Computed values

1. Cd1 F4 Rb2 in No. 139: PBEsol+D3 hole effective mass (harmonic mean over directions) 1.001 m₀, arithmetic mean of the Voigt and Reuss shear moduli 20.25 GPa, Hill Young's modulus EH 53.10 GPa, single-crystal elastic constant C11 89.82 GPa, single-crystal elastic constant C12 21.94 GPa
2. ordered Zr0.6Ti0.4N in No. 139, neutral Zr vacancy (V_Zr) (site 1 of 2), supercell size: 50 atoms: r2SCAN average outward displacement of the defect's nearest neighbors 0.060 angstrom, max. displacement of host atoms 0.176 angstrom
3. MgGaAs in C2, (100) surface, 14.8 Å film: HSE12s calculated energy band gap 0.5 eV
4. In2 Mg3 Pt3 in No. 193, neutral antisite Mg on the In sublattice (Mg_In), 32-atom cell, chemical potentials of the pure elements: MACE-MPA-0 (machine-learned potential) energy of formation -0.7 eV
5. N1 O1 Sc2 in No. 166, neutral O vacancy (V_O), supercell size: 28 atoms: PBEsol mean density of states in a window of roughly ±0.4 eV centred on EF 0.270 states/eV per atom
6. Al8P5BiAs2 in Pm: MACE-MPA-0 (machine-learned potential) bulk modulus K 85 GPa
7. Ag1 Sr2 Zn1 in No. 123: r²SCAN+SOC average volume per atom 29 Å3/atom
8. Pb7 S3 Se3 Te1 in No. 1, neutral Se vacancy (V_Se) (site 2 of 3), 28-atom cell, chemical potentials of the pure elements: LDA (remark: doubtful: it includes the strain energy of another functional's geometry) energy of formation 2.4 eV
9. Ge5 Mn12 in No. 155, neutral Mn vacancy (V_Mn) (9-fold site), in the manganese-rich limit, using a cell of 34 atoms: r2SCAN energy of formation 0.4 eV
10. Au4 Ti1 in No. 12, Ga substituting for Au (Ga_Au), 1 in every 24 substituted: r2SCAN cell parameter a 9.137 angstrom, b 4.041 angstrom, length of lattice vector c 6.463 angstrom, mean dopant–neighbour distance over the 12 closest atoms 2.862 angstrom, relative change in volume per atom -0.140 %
11. In1 La7 in No. 225, neutral La vacancy (V_La) (next to 2 In and 10 La), in the lanthanum-rich limit, using a cell of 32 atoms: HSE06 (remark: doubtful: it includes the strain energy of another functional's geometry) energy of formation 1.4 eV
12. BaBi2O6 in Fddd: MACE-MPA-0 (machine-learned potential) formation energy -1.5 eV atom⁻¹
13. In1 S2 Se2 Ta2 in No. 8, neutral Se vacancy (V_Se), supercell size: 35 atoms: HSE06 mean density of states in a window of roughly ±0.4 eV centred on EF 0.321 states/eV per atom
14. Cu2CdSiS4 in Pmn21, V substituting for Cd, 1 in 4: HSE06 calculated largest Eg near the Fermi energy 2.079 eV, calculated E_LUMO − E_HOMO 2.079 eV, net spin magnetisation per cell 3 μB, maximum atom-resolved spin moment 2.554 μB; vs observed: undoped Cu2CdSiS4 (wurtz-stannite, Pmn21): band gap = 2.45 eV (300 K, indirect)
15. La2Pd3ZnGe4 in P-4m2: r2SCAN cell parameter a 4.338 angstrom, length of lattice vector c 10.37 angstrom
16. ordered W0.75Mo0.25S1.5Se0.5 in No. 44, Cl substituting for Se (Cl_Se), 1 in every 4 substituted: SevenNet-0+D3(BJ) (machine-learned potential) ΔE_sub -0.3 eV
17. Ag1 Pd2 Te4 in No. 141: r2SCAN mean density of states in a window of roughly ±0.4 eV centred on EF 0.541 states/eV per atom
18. orthorhombic LuFeO3 in Pnma, (100) surface, 8.3 Å film: PBEsol (remark: doubtful: the reference from which the result counts may be unsound) surface energy γ 1.2 J m-2
19. Cl6 Cs1 Hg1 Tl1 in No. 149: HISS calculated largest Eg near the Fermi energy 3.843 eV, calculated E_LUMO − E_HOMO 3.843 eV
20. Ir1 Pt1, thin film exposing the (001) face, t ≈ 8 Å, outermost Ir atoms replaced with Co: r2SCAN electron work function 5.0 eV
21. Nb3 S4 in No. 176: HSE12s mean density of states in a window of roughly ±0.4 eV centred on EF 0.313 states/eV per atom
22. Hf3 N1(11-20) slab in No. 182, d_slab = 5.5 Å: optPBE-vdW (remark: doubtful: it includes the strain energy of another functional's geometry) surface energy γ 2.5 J m-2
23. Ir1 Pd2 Te6 in No. 162: MACE-MPA-0 (machine-learned potential) bulk modulus K 45 GPa
24. ordered CdSnAs0.5Sb1.5 in No. 5: r2SCAN cell parameter a 14.20 angstrom, b 6.485 angstrom, length of lattice vector c 6.452 angstrom